An O atom (bonded to 3 Al at 1.82 to 1.88 Å and 1 Zn at 2.23 Å; 4.6 Å from the defect's centre; 0.2 Å into the amorphous Al2O3 from the interface) at an O vacancy (charge +2; 2.2 Å into the amorphous InGaZn4O7 from the interface) in a stack of amorphous Al2O3 on amorphous InGaZn4O7 was studied in r2SCAN ΔSCF on HSE06 geometries (remark: atoms' shifts narrowly missed their lab check; one small model of the interface), where its core-level O 1s binding-energy shift (relative to the mean line inside the amorphous Al2O3 without the defect) equals 1.82 eV.

The Si_C–Mg_Si complex in 4H-silicon carbide (4H polytype, charge +3, spin 1/2, on the quasi-cubic site of C and the quasi-cubic site of Si, about Cs symmetry, nucleus: Si with 4 C at 1.82 to 1.97 Å, 1 Mg at 2.39 Å and 3 Si at 2.45 to 2.49 Å, part of the defect, 4.29 Å from the atom with the most spin) was studied in HSE06 (remark: the isotropic part lacks core polarization), where its isotropic ²⁹Si hyperfine coupling a equals 3.35 MHz and its axial ²⁹Si hyperfine coupling b (A∥ = a + 2b) equals 0.23 MHz.

Within PBEsol, the band of the antisymmetric Si-C stretch of CH3 bonded to Si (mixed with the rock of CH3 bonded to Si; skeletal bend at Si bonded to two C, N and O; one mode per cell) at the reacting site after the step O-H* + SiMe3(NC4H8) → O-SiMe2(NC4H8)* + CH4 on Q³ α-cristobalite SiO2(101) surface (4.9 SiOH nm⁻²) (1.6 nm² cell) (remark: not checked against measurements; the product may have lower forms; rough, from few k-points) is found to have an infrared intensity (per cell, summed over both in-plane directions) of 110 km/mol.

Within LC-ωPBE-D3(BJ)/SMD//B3LYP-D4, the solution-phase oxidation by HO2⁻ of the Si–Si linkage in SiH2(SiH3)–SiH3 (a cluster mimicking silicon, with water as solvent) (no further explicit waters, etchant at 1 mol/L, multistep oxidation) (remark: this method missed its lab check; with so few waters the barrier may be far off) is found to have a Gibbs energy barrier at 25 °C (largest rise from the reactants or any minimum reached first) of 45.4 kJ/mol and a log10 of the Eyring rate per bond in s⁻¹ (25 °C, 1 mol/L of etchant) of 4.8.

An ordered monolayer of the carboxylic acid C12H25NO2 (R-COOH → RCOO* + H*, R = 11-aminoundecyl, H* on a surface anion) on clean wurtzite ZnO(10-10) slab (3.98 molecules per nm², 2 per cell) was studied in r2SCAN+rVV10 on rev-vdW-DF2 geometries (remark: this kind of calculation missed its lab check; such changes were mostly too negative), where its change in work function on coating (the step in the vacuum level, with no band bending) equals -1.82 eV.

The etch step *AlCl + Cl2(g) → *AlCl-Cl + Cl (on 1 Al), where Cl is shared with Al (Cl2 splitting its Cl-Cl bond; once the site has reacted with 1 Cl2) on bare (10-10)-oriented AlN substrate (0.93 nm² cell) was studied in RPBE//r2SCAN+rVV10 (remark: not checked against measurements; the product is barely a minimum), where its reaction energy (from the separated reactants to the product) equals -2.03 eV.

Ca on Zr's site next to a vacancy of O in monoclinic ZrO2 (space group P21/c) (charge -1, spin 1/2, on the O site with 3 Zr at a mean 2.09 Å, about C1 symmetry, nucleus: O with 3 Zr at 2.09 to 2.26 Å and 1 Ca at 2.34 Å, 4.54 Å from the atom with the most spin) was studied in PBEsol on HSE06 geometries, where its isotropic ¹⁷O hyperfine coupling a equals -3.35 MHz, its axial ¹⁷O hyperfine coupling b (A∥ = a + 2b) equals -2.83 MHz, its quadrupole coupling eQVzz/h of ¹⁷O equals 1.64 MHz and its net spin on the atom (in its Voronoi cell) equals 0.037 electrons.

Within DD-PBE0 on HSE06 geometries, Ag on Si's site in zinc-blende SiGe (space group F-43m) (an ordered alloy, charge 0, spin 1/2, about Cs symmetry, nucleus: Si with 4 Ge at 2.36 to 2.40 Å, 4.78 Å from the atom with the most spin) (remark: not the lowest state that a search found; not HSE06's ground state; may be spin-contaminated; sensitive to the k-mesh) is found to have a net spin on the atom (in its Voronoi cell) of -0.011 electrons.